formula & system & method & remark & log10 uptake-rate ratio, Cu(111) vs. H-terminated SiC, at 150 °C & log10 uptake-rate ratio, Cu(111) vs. H-terminated SiC, at 250 °C & log10 uptake-rate ratio, Cu(111) vs. H-terminated SiC, at 350 °C \\
\hline
bare Cu(111) versus 4H-SiC(0001), with one H on each top Si atom & initial uptake of tetrakis(ethylmethylamido)hafnium with no inhibitor, gas-phase precursor at a pressure of 10 Pa & transition-state theory on optB88-vdW//r²SCAN+rVV10 (no better than guessing on published processes) & r2SCAN+rVV10 missed its lab check on sticking probabilities; first steps on ideal surfaces, not a film's selectivity; this approach missed its lab check on selectivity; uptake on Cu(111) may be too high; uptake on H-terminated SiC may be too low & 21.0 & 18.6 & 16.7 \\